According to r2SCAN meta-GGA, NiAs-type CrTe has an energy of formation of -0.39 eV per atom.
At the SevenNet-l3i5 (machine-learned potential) level, Na3Li2F5 (I4/mmm) shows an energy of formation of -2.81 eV per atom.
At the SevenNet-l3i5 (machine-learned potential) level, Sn₂CdO₃ (P4/nmm) (remark: doubtful: it includes the strain energy of another functional's geometry) shows an energy of formation of -1.06 eV per atom.
According to DFT-LDA, ZrSi3O8 (Immm) (remark: doubtful: it includes the strain energy of another functional's geometry) has an energy of formation of -3.12 eV per atom.